Simulation summary

Compound, Symmetry, System, Method, Remark, Result
"MoF6/Zn(C2H5)2 process for Mo, MoF6(g) + 6 Zn(C2H5)2(g) → Mo(s) + 6 Zn(C2H5)F(g) + 6 C2H4(g) + 3 H2(g)", -, -, ωB97M(2) with measured sublimation enthalpies, the same calculation in ωB97M-V missed its lab check, reaction enthalpy at 298 K 1.63 eV
the hcp Ru(0001) / fluorite PtAl2(110) junction, -, "listed from the bottom up, matched at 15:4 surface cells, strained by up to 1.5%, close-packed rows parallel", GGA-PBEsol, the same calculation in r2SCAN missed its lab check; an idealized interface; a lower structure may exist, work of adhesion between the lower Ru and the upper PtAl2 4.17 J/m^2
ZrAl, Cmcm, stoichiometric crystal, RPBE + transition-state theory with r²SCAN vibrations, the same calculation in r2SCAN missed its lab check on diffusion in compounds; a lower path may exist, "Ea of the formula-unit net-transport diffusivity (not tracer) at 300 °C, ∥ b 4.57 eV; log10 of the mass-transport (not tracer) diffusion coefficient of whole formula units in cm²/s at 100 °C along the b axis -61.5; log10 of the mass-transport (not tracer) diffusion coefficient of whole formula units in cm²/s at 300 °C along the b axis -40.0; log10 of the mass-transport (not tracer) diffusion coefficient of whole formula units in cm²/s at 400 °C along the b axis -34.0"
Ge-I, -, Ar_i, HSE06, a lower state may be missing; this method missed its lab check, only stable charge state 0.00 e
coherent rutile TiO2/GeO2 multilayer with periodic (100) stacking, -, "m = 7 and n = 1 cation layers, stress σ = 0, SG P2/m, parent rutile basis", r²SCAN+rVV10, this method missed its lab check; undoped rutile TiO2 comes out much too soft, polar soft-mode frequency ωSM along a 187 cm⁻¹; soft-mode frequency ωs in the b direction 140 cm⁻¹; soft-mode frequency ωs in the c direction 86 cm⁻¹; soft-mode share of the a-axis lattice permittivity 0.73; soft-mode fraction of the ionic dielectric constant along b 0.16; soft-mode fraction of the ionic dielectric constant along c 0.10
iPrOH adsorbed on β-Si3N4(0001) with 6.0 F and 6.0 NH per nm², -, "adsorbed as the whole molecule, 0.67 per square nanometre", HSE06-D3//r²SCAN+rVV10, not checked against measurements, E_ads (negative for stable adsorption) -0.60 eV
amorphous SiO2 with 4.1×10¹⁴ OH/cm², -, "reaction O-H* + Ru(EtCp)2 → O-Ru(EtCp)* + EtCpH (Ru(EtCp)2 = bis(ethylcyclopentadienyl)ruthenium) at a full inhibitor layer of butyltrihydroxysilane (bound by Si(nBu)(OH)3 + H* → SiC4H11O2* + H2O; 2.8 per nm²), 1.45 nm² surface unit cell, gas-phase pressure of 10 Pa", transition-state theory on optB88-vdW//r²SCAN+rVV10, "not checked against measurements; from a constrained structure, not a true saddle; one patch of a glass that a learned potential made; the slab has a lower form; with estimated vibrations", "log k (base 10, k in s⁻¹) for the surface reaction from the adsorbed state at 250 °C -17.6"
"vacancy-compensated Y-doped ZrO2 in the antipolar Pbca structure, 6.25% Y on cation sites, 1.56% V_O on O sites", -, "εxx = εyy = -3% referred to the polar phase's (001) plane, this phase's own lowest-energy orientation, one SQS realization, Zr30Y2O63", HSE06 on r²SCAN+rVV10 geometries, not checked against measurements, ΔE vs. polar Pca21 film -68.9 meV per formula unit
gas-phase reaction RuO4 + Si(OH)(CH3)(OSiH3)2 → RuO3(OSi(CH3)(OSiH3)2)(OH), -, second reactant: a molecular model of a silanol beside a methyl; surface modeled: a low-k organosilicate, transition-state theory with Eckart tunneling on r²SCAN-D4//ωB97X-D3(BJ), not checked against measurements, common logarithm of the high-pressure limiting rate coefficient in cm³ molecule⁻¹ s⁻¹ at 100 °C -28.6; common logarithm of the high-pressure limiting rate coefficient in cm³ molecule⁻¹ s⁻¹ at 200 °C -25.9; common logarithm of the high-pressure limiting rate coefficient in cm³ molecule⁻¹ s⁻¹ at 300 °C -24.0; common logarithm of the high-pressure limiting rate coefficient in cm³ molecule⁻¹ s⁻¹ at 400 °C -22.7
"post-reactive complex for MoO2Br2 + Si2H6 → MoH(O)2Br + SiH3SiH2Br (ligand exchange, gas phase)", -, spin multiplicity 1, PW6B95-D3(BJ)//ωB97X-D3(BJ), not checked against measurements, ΔH(298 K) relative to separated reactants 29.2 kJ/mol
clean GaN(0001)-(2×2) with Ga adatoms, -, "reaction SiH4(g) → SiH3* + H* (dissociative adsorption; SiH3 goes to the Ga adatom and H to the Ga rest atom) at an adatom and the nearest rest atom (bare Ga and bare Ga), in-plane supercell area 1.05 nm²", RPBE//r²SCAN+rVV10, not checked against measurements, binding energy before reaction (negative if bound) 0.11 eV; E_rxn at the most stable site found (product vs. separated reactants) -0.70 eV
aqueous deprotonation step [CrO2(O2)(OH)]⁻ → [CrO3(O2)]²⁻ + H⁺, -, "ligand, in any protonation state: peroxide", ωB97M-V/SMD//B3LYP-D4 with no outer waters and a literature proton hydration energy, this method missed its lab check; the method's mean absolute error on like measurements is 4.1 log units, −log₁₀ Ka (T = 25 °C) 15.9; standard Gibbs energy of reaction (ΔrG°) at 25 °C 90.6 kJ/mol